phonons alone in r2SCAN, at 300 K run on Y6P5 in C2/m finished: r2SCAN electron mean free path at 300 K, including any spin-orbit correction = 17.3 nm, ρph(300 K) = 23.37 micro-ohm cm
phonons alone in r2SCAN, at 300 K run on ScRuZn2 in I4/mmm finished: r2SCAN electron mean free path at 300 K, including any spin-orbit correction = 8.9 nm, ρph(300 K) = 15.11 micro-ohm cm